DFT results

| Crystal | Symmetry | System | Method | Result |
|---|---|---|---|---|
| Sn2SiSSe5 | P3m1, trigonal | - | r2SCAN+rVV10 | stiffness matrix element C13 11.33 GPa; stiffness matrix element C33 29.00 GPa; stiffness matrix element C44 9.22 GPa; Poisson's ratio νH in the Hill approximation 0.253 |
| strontium lead telluride SrPb5Te6 | C2/m, monoclinic | - | revPBE0 | calculated lowest direct band-gap energy E_dir 2.197 eV |
| lithium iron iodide LiFeI4 | P2/m, monoclinic | magnetic moments reversed on every other (010) plane | MS1 | total magnetic moment per atom 0.00 μ_B/atom |
| B2Al5P7 | R3m, rhombohedral | at 8 GPa | TPSS | calculated lowest direct band-gap energy E_dir 1.527 eV |
| sodium indium bromide NaIn2Br3 | Immm, orthorhombic | - | SevenNet-0 (machine-learned potential) | ΔHf -1.06 eV atom⁻¹ |
| AgTeS2 | Pmn2_1, orthorhombic | -1% (010) biaxial strain | HSE | N(E) within ~0.2 eV of EF 0.113 states/eV per atom; elastic strain energy 0.673 meV per atom; ⟨σ∥⟩ (tension positive) -0.460 GPa |
| intermetallic MgTiAg4 | Cmmm, orthorhombic | -1.5% [100] uniaxial strain | r²SCAN | unit cell dimension a 4.734 Å; lattice constant b 8.927 Å; lattice parameter c 4.818 Å; volumetric mass density 8.214 g cm⁻³; mean nearest-neighbour distance 2.783 Å; smallest first-neighbour distance of silver 2.777 Å |
| C6H11NO2 | Pna2_1, orthorhombic | - | r2SCAN+D3(BJ) | calculated lowest direct band-gap energy E_dir 5.306 eV |